## orthorhombic perovskite GdGaO3
HSE06 hybrid DFT results
total magnetic moment per atom: 0.00 μB/atom

## LuMoO4 (#2)
r2SCAN+rVV10 results
average volume per atom: 12.4 Å^3/atom

## double perovskite NiMnSc2O6
Boltzmann equation in r2SCAN+U results
remark: without scattering by spins
r2SCAN+U Boltzmann-transport phonon thermal conductivity anisotropy factor (highest/lowest direction) at T = 300 K: 1.17
lattice thermal conductivity along the least conductive direction at 300 K (BTE, r2SCAN+U): 4.52 W/(m·K)
κl,avg (300 K, phonon BTE, r2SCAN+U): 5.00 W/(m·K)
average lattice thermal conductivity at 300 K for a grain size of 50 nm (r2SCAN+U): 3.4 W/(m·K)

## Rb2Te3 (Pnma)
strained cells' stresses (r2SCAN+rVV10) results
longitudinal (P-wave) modulus fed into AMSET: 27 GPa

## LiSrN (#131)
B3LYP results
calculated Eg: 1.67 eV

## Pt3S2 (R32), (01-12) surface
r2SCAN meta-GGA results
surface energy per unit area: 0.18 J/m2

## dolomite-type BaTi(BO3)2 (#148)
r2SCAN meta-GGA results
electronic dielectric permittivity εel (r2SCAN meta-GGA): 3.82

## Sr2PbO4 (Pbam)
r2SCAN with the gap of HSE06, with independent particles results
optical constant k of the film at 193 nm: 0.70
n (film, λ = 193 nm): 2.37

## tetradymite-type Sb2Te2Se (R-3m)
r2SCAN+rVV10 results
lattice thermal conductivity along the most conductive direction at 300 K (BTE, r2SCAN): 2.54 W/(m·K)

## Sc6BeTe2 (#189)
Ziman's formula (on r2SCAN's electron-phonon coupling, with PBEsol's spin-orbit correction) results
(1/ρ)(dρ/dT) of the phonon-limited resistivity at 300 K in r2SCAN with any SOC correction: 0.367 % per K

## BeZnSn2As4 (#121)
HSE06 hybrid DFT results
calculated Eg: 0.83 eV

## ZrTi2PdO (Cmcm)
r2SCAN meta-GGA results
rigidity modulus: 74 GPa
elastic modulus: 192 GPa

## Sc2Se3 (#62)
r2SCAN+rVV10 results
total magnetic moment per atom: 0.00 μB/atom

## Ag2HgSiSe3S (Pmn21)
HSE06 hybrid DFT results
calculated Eg: 1.24 eV

## GaAl4Sb5 (#44)
Boltzmann equation in r2SCAN results
ratio of coherence conductivity κc to total lattice thermal conductivity κL at 300 K (BTE with the r2SCAN functional): 0.43 %
κL anisotropy (max/min) at 300 K from the r²SCAN phonon BTE: 1.32
lattice thermal conductivity along the least conductive direction at 300 K (BTE, r2SCAN): 32.84 W/(m·K)
r2SCAN average phonon linewidth-to-frequency ratio at 300 K: 0.3 %
directionally averaged lattice thermal conductivity κL at 300 K from the r2SCAN phonon BTE: 37.95 W/(m·K)

## Li8CoO6 (#185)
r2SCAN+U, with HSE06's ε∞ results
maximum zone-center phonon frequency with LO-TO splitting: 762 cm⁻¹